Simulation summary

compound	space group	method	polycrystalline longitudinal sound velocity [km s⁻¹]	S-wave velocity of the polycrystalline material [km s⁻¹]	Debye temperature Θ$_{D}$ from the average sound velocity [K]
LuSc$_{2}$Co$_{3}$C$_{6}$	C2, No. 5	PBEsol	7.045	3.961	599.2
BaCa$_{3}$Pd	Pm$\bar{3}$m, No. 221	PET-OMat-S (machine-learned potential)	3.560	1.986	193.9
Ca2SiGeO6	Fm-3m	rigid-ion Morse (force field)	9.099	5.020	771.0
Ta$_{3}$InB	Pm$\bar{3}$m, No. 221	PET-MAD-S 1.6 (machine-learned potential)	4.454	2.051	269.5
La$_{2}$Si	Cmcm, No. 63	PBEsol	3.503	1.797	195.0
SnSi5	Imm2	r²SCAN	7.094	4.256	498.8
B$_{6}$AsN$_{5}$	P31m, No. 157	PET-OMAD-S (machine-learned potential)	12.33	7.917	1352
MgYPdRh	F$\bar{4}$3m, No. 216	SevenNet-l3i5 (machine-learned potential)	4.274	1.740	221.2
FeCo$_{3}$Pt$_{2}$	P2/m, No. 10	PBEsol	5.164	2.718	391.8
RuNiAl$_{2}$	Fm$\bar{3}$m, No. 225	PET-OMat-S (machine-learned potential)	6.473	3.477	494.5
ordered Ga$_{0.5}$Al$_{0.5}$P$_{0.25}$Sb$_{0.75}$	Fmm2, No. 42	PBEsol	4.745	2.694	299.4
Ca6Mg3Ag2Au	Cmmm	r²SCAN	3.834	2.070	227.4